[rev-vdW-DF2] α-cristobalite SiO2(101) surface with 4.9 NH2/nm², band of the rock of NH2 bonded to Si (one mode per cell) at the reacting site before the step N-H* + SiMe3(NMe2) → N-SiMe3* + HNMe2, in-plane cell area of 1.6 nm² (remark: such values missed their lab check in r2SCAN+rVV10; one of several forms of this termination): harmonic normal-mode frequency = 907 cm⁻¹
[transition-state theory on optB88-vdW//r2SCAN+rVV10] Mo(110) (clean surface), GaCl3 adsorbed on a full inhibitor layer of aniline (bound by aniline → C6H6N* + ½ H2; 2.6 per nm²), less one molecule per cell,, A = 1.54 nm² per cell (remark: not checked against measurements; with estimated vibrations): Arrhenius desorption activation energy of the intact molecule at 250 °C = 1.58 eV, base-10 logarithm of the rate constant for desorption of the intact molecule in s⁻¹ at 150 °C = -1.7, base-10 logarithm of the rate constant for desorption of the intact molecule in s⁻¹ at 250 °C = 2.0, base-10 logarithm of the rate constant for desorption of the intact molecule in s⁻¹ at 350 °C = 4.4
[GGA-PBEsol] charge-compensated Mg-doped tetragonal Hf0.5Zr0.5O2 (P42/nmc) with Mg on 3.12% of cation sites and vacancies on 1.56% of O sites, on a (001) polar-phase template at +1% epitaxial strain, in its own energetically favored orientation, one Zr16Hf15MgO63 quasirandom configuration (remark: not checked against measurements; the tetragonal cell is distorted, and is tetragonal only on average): mean high-frequency relative permittivity = 5.24
[r2SCAN+rVV10] bare GaN(11-20), reaction N2H4(g) → N2H3* + H* (dissociative adsorption; N2H3 goes to the Ga atom and H to the N atom) at two bonded surface atoms (bare Ga and bare N), in-plane supercell area of 1.14 nm²: zero-point vibrational energy (ZPVE) correction to the barrier from the adsorbed state = -0.12 eV, zero-point correction to ETS − E(separated reactants) = -0.07 eV, zero-point correction to the adsorption energy of the unreacted molecule = 0.06 eV, zero-point correction to the reaction energy (from the separated reactants to the product) = 0.06 eV
[transition-state theory on r2SCAN+rVV10] W(110) (clean surface), reaction [C5H7O2]* + Hf(NEtMe)4 → NEtMe* + [C5H7O2]Hf(NEtMe)3* (Hf(NEtMe)4 = tetrakis(ethylmethylamido)hafnium) at a full inhibitor layer of acetylacetone (enol) (bound by Hacac → C5H7O2* + ½ H2; 2.7 per nm²), 1.48 nm² supercell, gas pressure 10 Pa (remark: not checked against measurements; from a constrained structure, not a true saddle; with estimated vibrations): log₁₀ of the Arrhenius prefactor for the surface reaction starting from the adsorbed state, in s⁻¹, at 250 °C = 9.4, log10 k_fwd (k_fwd in s⁻¹, adsorbed reactant) at 250 °C = -36.6
[DD-PBE0] H interstitial in amorphous In-Zn-O (In:Zn = 1:1), simulation cell of 162 atoms, sample ID 3, Fermi level at the conduction band bottom, energies vs. ½H2 (remark: a learned potential made the glass; the activation energy is too high, to judge by measurements): ΔEf(min) + ΔEm(long-range) for charge state +1 = 0.07 eV
[r2SCAN ΔSCF on r2SCAN+rVV10 geometries] pristine TiN(100), C atom (in C2F3O2; bonded to 2 O and C) of reacted CF3COOH (split into C2F3O2 (on Ti) and H (on N)), surface coverage 0.86 nm⁻² (remark: not checked against measurements; other products may be lower): chemical shift of the carbon 1s binding energy relative to C with 2 O and one C as neighbours in CF3COOH vapour after adding the work function of the surface without adsorbate = -6.02 eV, initial-state component of the C 1s binding-energy shift with respect to C bonded to 2 O and another C in the free CF3COOH molecule (vacuum-referenced by adding the adsorbate-free surface's work function) = -1.24 eV, final-state part of ΔBE(C 1s) vs. C bonded to 2 O and C in CF3COOH(g) (work function Φ of the adsorbate-free surface added) = -4.78 eV
[r2SCAN + a Boltzmann size-effect model] Au3In in Pmmn, averaged over orientations, single crystal with fully diffuse surfaces, with the a axis shorter than b (remark: not checked against measurements; its bulk resistivity comes from a calculation that missed its lab check): resistivity of a 5 nm wide square wire at 295 K = 29.9 μΩ-cm, resistivity of a 10 nm wide square wire at 295 K = 20.4 μΩ-cm, resistivity of a 20 nm wide square wire at 295 K = 15.6 μΩ-cm, resistivity of a 50 nm wide square wire at 295 K = 12.9 μΩ-cm
[B2GP-PLYP-D3(BJ)//ωB97X-D3(BJ)] gas-phase dissociative electron attachment e⁻ + GaMe2(dmp) → GaMe(dmp) + CH3⁻, dmp: 3-dimethylaminopropyl (remark: not checked against measurements): 0 K thermochemical threshold energy = 3.34 eV
[transition-state theory on HSE06-D3(BJ)//r2SCAN+rVV10] a-Si3N4 (4.3 NH2/nm², 4.3 NH/nm²) after the reaction N-H* + MoCl5 → N-MoCl4* + HCl, reaction MoCl4* + H2 → MoHCl3* + HCl, 1.16 nm² supercell, gas pressure 10 Pa (remark: not checked against measurements; its edge-sharing tetrahedra may be unusually reactive; one patch of a glass that a learned potential made; the precursor's own reaction is doubtful; the slab has a lower form): Arrhenius Ea of the reaction from the adsorbed state at 250 °C = 1.00 eV, log10 k_fwd (k_fwd in s⁻¹, adsorbed reactant) at 250 °C = 0.0, log10 of the probability of reaction per gas-surface collision at 250 °C = -12.5
[r2SCAN+rVV10 on rev-vdW-DF2 geometries] bare Au(111), ordered monolayer of the phosphonic acid C18H39O3P (R-PO(OH)2 → RPO3H* + ½ H2, R = octadecyl) (remark: this kind of calculation missed its lab check; without the herringbone reconstruction): surface density that minimises the energy per adsorbed molecule (3.43, 3.92 and 4.58 compared) = 4.58 molecules/nm²
[a collision-limit estimate on ωB97M(2)//PBE0-D3(BJ)] gas-phase reaction Rh(acac)(chd) → Rh(chd) + acac, acac: acetylacetonato, chd: 1,3-cyclohexadiene (remark: not checked against measurements; a structure keeps a stray imaginary mode): log10 of the upper-bound first-order rate constant (s⁻¹) in the high-pressure limit at 200 °C = -30.0, log10 of the upper-bound first-order rate constant (s⁻¹) in the high-pressure limit at 300 °C = -21.0, log10 of the upper-bound first-order rate constant (s⁻¹) in the high-pressure limit at 400 °C = -14.6
[ωB97M-V/SMD//B3LYP-D4] the aqueous oxidation of the Si-Si bond of Si(OSiH3)3-SiH3 (a cluster model of silicon under its native oxide) by HO2⁻, 3 further explicit waters, etchant at 1 mol/L, multistep oxidation (remark: this method missed its lab check; rough, as its top isn't a saddle): gas-phase electronic component of the free-energy barrier at 25 °C = -56.1 kJ/mol, continuum solvation contribution to the Gibbs energy of activation at 25 °C = 29.8 kJ/mol, ZPE correction to the activation free energy at 25 °C = 6.6 kJ/mol, thermal enthalpy correction to ΔG‡ (excluding ZPE) at 25 °C = -0.1 kJ/mol, contribution of the entropy of activation to ΔG‡ at 25 °C (−TΔS‡) = 56.2 kJ/mol
[DLPNO-CCSD(T)/CBS//B3LYP-D4 plus ωB97M-V/SMD solvation] conversion of NH2OH + Ti(OH)3(OTi(OH)3) to Ti(OH)3(ONH2) + Ti(OH)4 in water, 1 mol dm⁻³ in pure water, undissociated forms, no explicit solvent (remark: checked against only a few measurements): ΔG at 25 °C = -4.4 kJ/mol
[PBEsol + defect scattering theory] HfAl in Cmcm, interstitial Hf, having pushed one Al off its site (remark: not checked against measurements; less reliable, as a host atom has left its site; may depend on the cell's size): average residual resistivity per at.% over crystal directions, dilute limit = 54.8 μΩ cm per at.%
[HSE06 + Boltzmann transport with a constant mean free path] cubic Mg3TiNi2 in Fd-3m, no. 227, relaxed using the r2SCAN functional (remark: not checked against measurements): transverse Lorentz-force magnetoresistance Δρ/ρ (mean over three axes, B × MFP = 100 T nm) = 2.2 %, transverse Lorentz-force magnetoresistance Δρ/ρ (mean over three axes, B × MFP = 1000 T nm) = 45 %, longitudinal orbital MR ratio [ρ(B) − ρ(0)]/ρ(0) at Bℓ = 100 T nm, three-axis mean = 0.81 %, longitudinal orbital MR ratio [ρ(B) − ρ(0)]/ρ(0) at Bℓ = 1000 T nm, three-axis mean = 18 %
[CCSD(T)//ωB97X-D3(BJ)] F atom elimination from GeF3Br upon gas-phase electron capture to leave the GeF2Br⁻ anion (remark: not checked against measurements): 0 K thermochemical threshold energy = 1.49 eV
[LAK on r2SCAN geometries] amorphous InGaZnO4, In atom (bonded to 5 O; to 6 O without the defect; 2.62 Å from the defect) at interstitial H (charge +1; as a hydroxyl; nearest metals Ga at 2.5 Å, In at 2.6 Å, In at 2.7 Å, In at 2.9 Å and Ga at 2.9 Å) (remark: such values missed their lab check, which had only other elements; a learned potential made the glass; includes a lasting rearrangement of the glass): ¹¹⁵In quadrupolar coupling constant C_Q = 338 MHz
[HSE] N dangling bond (backed by three Ga) with added H near the interface of SiO2 on the polar faces of GaN, d = 1.0 Å into GaN, interface 2: N-polar GaN(000-1)/SiO2 (remark: one site in one model; shallow levels aren't counted; a lower structure may be missing): stable charge state q for EF anywhere in the GaN band gap = 0.00 e
[HSE06 on r2SCAN+rVV10 geometries] La-substituted GaN in the layered hexagonal phase, kept flat, with La at 8.33% cation-site occupancy, lattice-matched in plane to wurtzite (0001), biaxially strained by +3%, one SQS supercell (Ga44La4N48) (remark: not checked against measurements): energy difference from the wurtzite film, E − E_film(wurtzite) = 398.0 meV per formula unit
[ωB97X-D3(BJ)] gaseous BF2(OH2)⁻, singlet, in loosely held pieces, anion of: aquadifluoroboron: d_min(B–F) = 1.389 Å, B–O interatomic distance = 3.105 Å
[PBE0-D3(BJ)//ωB97X-D3(BJ)] gas-phase dissociative electron attachment e⁻ + MnCpF → MnCp + F⁻ (remark: not checked against measurements): 0 K thermochemical threshold energy = 2.10 eV
[RPBE] a single Ir adatom on Ru(10-10) (remark: the same calculation in r2SCAN+rVV10 missed its lab check on metal adatoms; the program warned about an electronic state; the slab's magnetism may be an artefact): E_ads (vs. isolated atom, negative = bound) = -5.998 eV
[HSE06 on r2SCAN geometries] InSb in F-43m, interstitial H at the intrinsic stacking fault on (111), charge +1 (remark: not checked against measurements; the cell has little or no gap): minimum segregation energy over sites in the planar fault, for the side of the polar fault on which the defect has the lower energy, negative if bound to the fault = -0.035 eV